With r2SCAN+rVV10, we obtain for Sc-V co-doped m-HfO<sub>2</sub> (P21/c), 3.12 cat% Sc and 3.12 cat% V (relaxed lattice parameters and positions (zero stress), one Hf<sub>30</sub>ScVO<sub>64</sub> SQS, no configurational averaging) an average AIM (Bader) charge of Sc of 2.12 e, an average AIM (Bader) charge of Hf of 2.72 e, an average AIM (Bader) charge of V of 2.34 e and an average AIM (Bader) charge of O of -1.35 e.